formula, symmetry, case, method, remark, result
amorphous Ga-Zn mixed oxide with a molar Ga-to-Zn ratio of 5:1, -, "Zn atom (bonded to 5 O at 1.92 to 2.22 Å), no defects, quench #3", r²SCAN with semicore states, such values missed their lab check; a learned potential made the glass, ⁶⁷Zn quadrupolar coupling constant C_Q -20.5 MHz
wet-etch reaction in which aqueous OH⁻ breaks the Ge-Ge bond of germanium modeled as a Ge(OH)2F-GeH3 cluster, -, "3 added explicit waters, c(etchant) = 1 mol/L, along the associative path", r²SCAN-D4/SMD//B3LYP-D4, this method missed its lab check, "Gibbs energy at 25 °C of the third reaction intermediate (bond broken, new group bonded to the center) minus that of the separated reactants 49.7 kJ/mol; ΔG(TS4) vs. separated reactants (H transfer, 25 °C) 43.6 kJ/mol; Gibbs free energy change from the separated reactants to the product complex at 25 °C -35.6 kJ/mol"
Si, Fd-3m, "bismuth impurity on silicon site at an intrinsic (vacancy-type) Frank partial dislocation, Burgers vector 1/3⟨111⟩, line along ⟨110⟩, fault plane (111), core structure: 5/7 ring, with every atom fourfold, one defect per 15.4 Å of line", HSE06 on r²SCAN geometries, not checked against measurements, "most stable charge state at the dislocation core with the Fermi level at mid-gap 1 e; lowest-formation-energy charge state in the bulk crystal, EF at midgap 1 e; (+1/0) transition level above the bulk valence band maximum for the defect at the dislocation core 0.81 eV"
beta-Ga2O3, -, "hydrogen in an interstitial position paired with a carbon substitutional on oxygen, oxygen site having 3 gallium neighbours, mean distance 1.91 Å, excess of spin-up over spin-down worth 0 μB at charge +3 and 1 μB at charge +2, charge +3 relaxed to a metastable form", HISS, it has rearranged away from the named sites; one charge is never the lowest (negative U); this method missed its lab check, charge-state transition level (3+/2+) referenced to the VBM 2.57 eV; charge-state transition level (3+/2+) under the CBM 2.82 eV